Computed values

A substitutional B impurity at the O site (B_O) in hafnium(IV) silicate (HfSiO4) (I41/amd) was studied in DFT (r2SCAN), where its distance between B and its nearest neighbor O in the +5 charge state equals 1.47 Å, its B off-site displacement, q = +5 equals 1.85 Å, its distance between B and its nearest neighbor O in the +3 charge state equals 1.48 Å, its B off-site displacement, q = +3 equals 1.84 Å, its distance between B and its nearest neighbor O in the +2 charge state equals 1.50 Å and its B off-site displacement, q = +2 equals 1.46 Å.

Bis(ethylcyclopentadienyl)ruthenium adsorbed on a full inhibitor layer of benzoic acid (bound by PhCOOH + NH2* → C7H5O2* + NH3; 4.3 per nm²) on amorphous Si3N4 with 4.3×10¹⁴ cm⁻² NH2 and 4.3×10¹⁴ cm⁻² NH (A = 1.16 nm² per cell) was studied in r2SCAN+rVV10 (remark: one patch of a glass that a learned potential made; the slab has a lower form), where its shortest Ru–H distance between the molecule and an inhibitor (Ru in the molecule, H in the inhibitor) equals 3.05 Å, its vertical position of the precursor's Ru atom relative to the topmost non-hydrogen atom of the unperturbed layer, positive above equals 2.6 Å and its sum of the Bader net atomic charges over the adsorbed molecule equals 0.02 e.

Within scalar-relativistic PBE0, an isolated pair of neutral Sc and Y atoms (lowest electronic state found, relative to the separate atoms) (remark: not checked against measurements) is found to have a pair interaction energy at an interatomic distance of 1.2 Å of 55.62 eV, a pair interaction energy at an interatomic distance of 1.3 Å of 36.74 eV, a pair interaction energy at an interatomic distance of 1.4 Å of 24.18 eV, a pair interaction energy at an interatomic distance of 1.5 Å of 15.73 eV, a pair interaction energy at an interatomic distance of 1.6 Å of 10.10 eV and a pair interaction energy at an interatomic distance of 1.8 Å of 3.451 eV.

polar orthorhombic Hf0.5Zr0.5O2 (space group 29) with cation-site La at 6.25% and compensating O vacancies on 1.56% of the O sublattice ((111) film, biaxial strain ε = -2%, one Hf15Zr15La2O63 quasirandom cell, lowest-lying unconstrained +P to −P path found, 32 f.u.) was studied in HSE06 on r2SCAN+rVV10 geometries (remark: not checked against measurements), where its energy barrier to polarisation reversal, ΔEb equals 54.5 meV per formula unit.